| Formula | Space group | Theory | Total magnetic moment per atom [μB per atom] |
|---|---|---|---|
| HfVAl | R-3m | r²SCAN | 0.11 |
| CoF4 (cobalt tetrafluoride) | #64 | r²SCAN | 1.00 |
| CrNbO4 (chromium niobate) | #74 | HSE06 | 0.00 |
| Pd5Sn3 | #63 | PBE | 0.00 |
| Sc2Se2S | #12 | HSE06 | 0.00 |
| CsLiSe2 | #140 | r²SCAN | 0.00 |
| NaZn4Sb3 | #123 | PBE | 0.00 |
| Cs2Co3S4 | #72 | r2SCAN+rVV10 | 0.00 |